Formula & Symmetry & Case & Functional & Remark & Result \\
\hline
clean, symmetrically dimerized (2×1) diamond(100) surface & - & surface C atom (bonded to H and 3 C; 0.1 Å above the adsorbate-free surface's top heavy atom) beside reacted EtOH (split into C2H5O (on C) and H (on C)), coverage 0.99 per nm² & PBEsol ΔSCF on r2SCAN+rVV10 geometries & other products may be lower & C 1s binding energy (referenced to the vacuum level of the adsorbate-free surface, calibrated to one measured line) 290.51 eV; C 1s CLS relative to the substrate component -0.55 eV \\
Ge4Se3S & P-1 & interstitial Si, an ordered alloy & HSE06 hybrid DFT & a charge may not be stable; a lower state may be missing; this method missed its lab check & (4+/2+) transition level above the valence band 0.11 eV; (4+/2+) transition level below the conduction band 1.35 eV \\